Ti2ZrHfO8 (space group Pm), [001]–[010] shear strain: +4.5%
functional: MACE-MPA-0 (machine-learned potential)
E(ε) − E(0): 5.129 meV atom⁻¹
shear stress τ: 1.891 GPa

Ag2CaGeO4 (space group I-42m), uniaxial strain ε = +1.6% along [100]
functional: MACE-MPA-0 (machine-learned potential)
E(ε) − E(0): 0.509 meV atom⁻¹
σ (uniaxial, tension positive): 0.649 GPa